Simulation summary

1. Pt4Zn5Ge3 (P-43m): linear response in r2SCAN electron-phonon coupling parameter λel-ph 0.90
2. LiMgNb3O9 (Cc, monoclinic): r2SCAN calculated direct gap Eg^dir 3.30 eV